Calculated properties

Within hybrid DFT (HSE06), ScZr2Ni2 (101) (P4/mbm) (10.4-Å-thick slab) is found to have a work function of 3.47 eV.

A Re-on-Zr substitution in CdI2-type ZrTe2 (1 out of 9) was studied in r²SCAN+rVV10, where its density of states within about 0.4 eV of the Fermi level equals 0.286 states/eV per atom, its spin polarisation near the Fermi level equals -11.85 % and its largest spin moment on one atom equals 1.986 μB.

Within hybrid DFT (HSE06), HfVO4 (P2/c) is found to have a shortest distance between two atoms of 1.804 Å.

Within DFT (PBEsol), Fr2ThI6 (10-10) (P-3m1) (21.8-Å-thick slab) is found to have a surface energy of 0.07 J/m2.

Within TM, TaRuRhGa (100) (I-4m2) (4.1-Å-thick slab) (remark: doubtful: it includes the strain energy of another functional's geometry) is found to have a surface energy of 2.73 J/m2.

Sc3Au3Zn2Sn (Amm2) was studied in DFT (PBEsol), where its volume equals 18.4 Å³/atom.

pseudobrookite-type Sc2TiO5 was studied in SevenNet-0 (machine-learned potential), where its formation energy equals -3.41 eV/atom.

V5Al2C3 (R-3m) was studied in DFT (LDA), where its density of states within about 0.4 eV of the Fermi level equals 0.522 states/eV per atom.

Within MACE-MPA-0 (machine-learned potential), Ti4SiBi2 (101) (I4/mcm) (6.6-Å-thick slab) is found to have a surface energy of 1.33 J/m2.

An In-on-Cr substitution in A15 Cr3Si (1 out of 24) was studied in rev-vdW-DF2 (remark: doubtful: it includes the strain energy of another functional's geometry), where its substitution energy equals 3.96 eV.

The (100) surface of CaCo2Sn2 (I4/mmm) (8.3 Å film) was studied in vdW-DF-cx+SOC, where its work function equals 4.17 eV.

SrRuPF (P4/nmm) was studied in DFT (PBEsol), where its density of states within about 0.2 eV of the Fermi level equals 0.294 states/eV per atom.

Within DFT (r2SCAN), a Sc-on-Ti substitution in Sn2TiO4 (P4_2/mbc) (1 out of 4) is found to have a lattice constant a of 8.490 Å, a lattice constant c of 6.020 Å, a mean distance from the doped site to its 6 nearest neighbours of 2.100 Å and a change in volume per atom of 0.587 %.

An isolated sheet of ZrPtSSe3 was studied in DFT (r2SCAN) (remark: doubtful), where its ionization potential equals 5.74 eV.

Within r²SCAN0, Ti substituting for Y (site 1 of 2) in hexagonal YGaO3 (P63cm) (1 in 6) is found to have a computed widest gap near the Fermi level of 3.064 eV, a net spin moment of the cell of 1 μB and a largest spin moment on one atom of 0.903 μB.

Within DFT (PBEsol), YSc3O6 (Pmn2_1) is found to have a formation energy of -3.47 eV/atom.

Within MACE-MPA-0 (machine-learned potential), a neutral vacant Mg site (next to 3 Se and 1 Te) in MgCd2SeTe2 (P3m1) (36-atom supercell, elemental reference states) is found to have a formation energy of 2.55 eV.

A P-on-Se substitution (site 1 of 5) in ordered CdSe0.625Te0.375 (Pm) (1 out of 10) was studied in hybrid DFT (HSE06), where its substitution energy equals 2.49 eV.

Within optB88-vdW, AuAg4Ga (Amm2) is found to have a density of states within about 0.4 eV of the Fermi level of 0.272 states/eV per atom.

A (100) thin film of CaMgBi (~9 Å thick, indexed on the ordered crystal's axes, outermost Ca replaced by Sr) was studied in hybrid DFT (HSE06), where its computed band gap equals 0.00 eV.

Within DFT (PBEsol), Sc4Ni4GaSi3 (P2/m) is found to have a volume of 14.0 Å³/atom.

Within r²SCAN+SOC, HfTiV3Mo2 (C2/m) (remark: doubtful: it includes the strain energy of another functional's geometry) is found to have an energy of mixing from Ti2V3Mo2 and Hf2V3Mo2 in the R-3m structure of 3.238 meV/atom.

Within PET-MAD-S 1.6 (machine-learned potential), a P-on-As substitution (site 3 of 3) in La2Cu3AuAs4 (C222) (1 out of 12) is found to have a substitution energy of -0.19 eV.

Within optB86b-vdW, P substituting for N (next to 3 Hf and 3 Nb) in HfNbN2 (P-6m2) (1 in 24) (remark: doubtful: it includes the strain energy of another functional's geometry) is found to have a substitution energy of 3.71 eV.

An isolated sheet of InGaSTe (R3m) (N = 2 layers) was studied in r²SCAN+D3(BJ)-ATM+SOC, where its electron effective mass equals 0.19 m_e.

MgZr4N5 (I4/m) was studied in DFT (r2SCAN), where its lattice constant a equals 7.197 Å and its lattice constant c equals 4.539 Å.

Within HSE12s, CaMgAuAl (001) (C2/m) (7.6-Å-thick slab) is found to have a density of states within about 0.2 eV of the Fermi level of 0.387 states/eV per atom.

Within DFT (PBEsol), Ta3Te4 (0001) (P6_3/m) (3.6-Å-thick slab) is found to have a surface energy of 0.58 J/m2.

Within rVV10, a neutral C vacancy (site 1 of 2) in C3N (Cmmm) (32-atom cell) (remark: doubtful: the moment doesn't fit the electron count, so bands are partly filled on this k-mesh) is found to have a computed gap between filled and empty levels of 0.000 eV.

Within DFT (r2SCAN), neutral antisite Al on the Pd sublattice in HfFePdAl (I-4m2) (supercell size: 32 atoms) is found to have a density of states within about 0.4 eV of the Fermi level of 0.533 states/eV per atom, a spin polarisation near the Fermi level of 0.38 %, a net spin moment of the cell of 0.151 μB and a largest spin moment on one atom of 2.022 μB.

Within hybrid DFT (HSE06), A15 V3Pt is found to have a density of states within about 0.4 eV of the Fermi level of 0.799 states/eV per atom.

Zr2TiGa2 (100) (P4/mbm) (3.5-Å-thick slab) was studied in r²SCAN+D3(BJ)-ATM, where its surface energy equals 2.33 J/m2.